Simulation summary

potassium tetrafluoronickelate (No. 139) / r2SCAN+U and HSE06 / static dielectric constant κ 6.0